Simulation summary

alpha-Al2O3 (R-3c), Mg on Al's site next to Y on Al's site, charge +2, spin 3/2, about C1 symmetry, nucleus: Al with 6 O at 1.83 to 2.00 Å, 1.89 Å from the atom with the most spin
functional: PBEsol on HSE06 geometries
²⁷Al quadrupolar coupling constant: -2.75 MHz
Voronoi spin population of the atom: -0.005 electrons